[r2SCAN] Ca2YS3 (space group P-3m1, no. 164): spectral width of the transparent region above the lowest plasmon frequency = 1.90 eV, hyperbolic window width ΔE = 0.59 eV, chroma C* = 35, CIE L* = 30, CIELAB a* = 34, b* = -8
[r2SCAN] CaGd2ThAs4 (space group I4/mmm, no. 139): E_form = -1.67 eV/atom
[a learned potential, Reuss's bound at 300 K, on a structure that the potential relaxed and DFT didn't] NaBiNiO4 (space group Pmc21, no. 26): Reuss-averaged bulk modulus BR at 300 K (ML potential) = 111.1 GPa
[r2SCAN] Be2Al3BS8 (space group C2, no. 5): E_form = -1.06 eV/atom